formula  symmetry  method  ⟨d⟩ from the Mg site to its 3 NNs [Å]
Zn2MgPbSe2Te2  #8  DFT-PBEsol  2.618
Mn2Mg2S3Te  #6  DFT (r2SCAN)  2.524